Calculated properties

compound & case & functional & remark & net Cu growth per cycle (100 °C) [atoms/nm²] \\
\hline
thermal ALD of Cu on Cu(111) with an Cu(hfac)2 half-cycle followed by a SiH(CH3)3 half-cycle & doses: 10 Pa for 2 s then 100 Pa for 10 s, with 5 s purges, hfac: hexafluoroacetylacetonate & a mean-field microkinetic model on optB88-vdW//rev-vdW-DF2 (worse than guessing on published processes) & this model missed its lab check; the precursor already loosens a ligand as it lands; the model has no sink for the precursor's carbon, so any that stays limits growth; self-limited growth & 1.6 \\